PBEsol gives a freestanding sheet of MoS$_2$ a lattice constant a of 3.141 Å, a mean distance to the nearest neighbour of 2.391 Å, a height between the outermost atoms of 3.117 Å and a mean distance from Mo to its 6 nearest neighbours of 2.391 Å.